{"compound": "the gas-phase reaction SnF4(CO) → SnF4 + CO", "method": "CCSD(T)//PBE0-D3(BJ)", "remark": "not checked against measurements", "bond dissociation enthalpy at 298 K [kJ/mol]": 20.5}
{"compound": "AlN", "system": "P atom occupying an Al lattice site (PAl), charge -3, spin 1/2, about C1 symmetry, nucleus: Al with 4 N at 1.86 to 1.92 Å and 1 P at 2.55 Å, 2.55 Å from the atom with the most spin", "method": "PBEsol on HSE06 geometries", "remark": "this charge is never the stable one; rough, as it's sensitive to the k-mesh; the isotropic part lacks core polarization", "isotropic ²⁷Al hyperfine coupling a [MHz]": -1.47, "axial ²⁷Al hyperfine coupling b (A∥ = a + 2b) [MHz]": 1.11}